Calculated properties

| crystal | system | functional | remark | result |
|---|---|---|---|---|
| H$_3$PO$_4$-assisted hydrolysis of the Si–H bond in SiH$_3$-H in aqueous solution | direct mechanism with no adduct intermediate, 3 additional explicit waters, etchant concentration 1 mol/L | r2SCAN-D4/SMD//B3LYP-D4 | this method missed its lab check | G(reactant complex) − G(separated reactants) at 25 °C 27.6 kJ/mol; Gibbs free energy of activation for Si–O bond formation, Si–H bond cleavage and 4 H transfers at 25 °C relative to the separated reactants 109.3 kJ/mol; Gibbs energy ΔG of the post-reactive complex relative to the reactants at infinite separation (25 °C) -36.7 kJ/mol |
| aqueous cleavage of the Si-Si bond of SiH(OH)-Si on an edge of a ten-atom silicon cage capped with H, as on a (100) face (a cluster model of silicon), by HF$_2$⁻ with NH$_4$⁺ | explicit solvation by 3 extra waters, 1 molar etchant in preassociated form, associative channel | ωB97M-V/C-PCM//B3LYP-D4 | this method missed its lab check | G(reactant complex) − G(separated reactants) at 25 °C 26.1 kJ/mol; Gibbs free energy of the first transition state (Si-F bond formation and 2 H transfers) relative to the separated reactants at 25 °C 58.3 kJ/mol; ΔG of the first intermediate (adduct) vs. separated reactants at 25 °C 44.6 kJ/mol; Gibbs free energy ΔG at 25 °C of the second transition state, in which the Si–Si bond breaks, referenced to infinitely separated reactants 65.5 kJ/mol; ΔG(IM2) relative to isolated reactants (bond cleaved, new group on central atom, T = 25 °C) 51.1 kJ/mol; ΔG‡ of TS3 (step with 2 H transfers) with respect to the separated reactants at 25 °C 57.6 kJ/mol |
| aqueous cleavage of the Si-H bond of Si(OH)-H on an edge of a ten-atom cage cut from silicon and capped with H, as on a (100) face (a cluster model of silicon) by F⁻ with NH4⁺ | explicit solvation by 3 extra waters, 1 molar etchant in preassociated form, associative channel | ωB97M-V/SMD//B3LYP-D4 | this method missed its lab check | G(reactant complex) − G(separated reactants) at 25 °C 16.1 kJ/mol; free energy ΔG of the reaction intermediate referenced to infinitely separated reactants (adduct, 25 °C) 31.2 kJ/mol; Gibbs free energy of TS2 (Si–H bond cleavage with H transfer) relative to the separated reactants at 25 °C 73.5 kJ/mol; Gibbs energy ΔG of the post-reactive complex relative to the reactants at infinite separation (25 °C) -46.8 kJ/mol |
| aqueous Sc-O scission with H$_2$O$_2$ as the etching species (no O-O cleavage, ScF$_2$(H$_2$O)-OSc(OH)$_2$(H$_2$O) cluster for Sc$_2$O$_3$) | 3 additional explicit waters, etchant concentration 1 mol/L, via initial coordination of the entering group to the metal | LC-ωPBE-D3(BJ)/SMD//B3LYP-D4 | this method missed its lab check; includes the metal's uptake of water; the metal may hold too few waters; forms with a further bridge, which can be much lower, were left out | G(reactant complex) − G(separated reactants) at 25 °C -67.5 kJ/mol; free energy of the Sc–O bond-forming transition state TS1 relative to the isolated reactants at 25 °C -43.5 kJ/mol; ΔG for forming the first intermediate, with the bond unbroken and a new non-water ligand on the metal, from the separate reactants at 25 °C -75.3 kJ/mol; Gibbs free energy change at 25 °C from the separated reactants to the second intermediate, with the bond intact and a new non-water ligand on the metal center -80.9 kJ/mol; third-intermediate free energy relative to infinitely separated reactants (non-water ligand added to the metal, bond still intact, T = 25 °C) -79.6 kJ/mol; fourth transition-state free energy with respect to infinitely separated reactants (scandium–oxygen bond cleavage, 25 °C) -37.4 kJ/mol |